Simulation summary

Formula & Symmetry & Theory & Maximum local magnetic moment [μ_B] & Magnetization [T] & abs((N_↑ − N_↓)/(N_↑ + N_↓)) at E$_F$ [%] & Energy of the lowest non-ferromagnetic order relative to the ferromagnetic state [meV per magnetic atom] \\
\hline
GdRh4B4 & P42/nmc & r²SCAN & 7.03 & 0.80 & 1 & 3 \\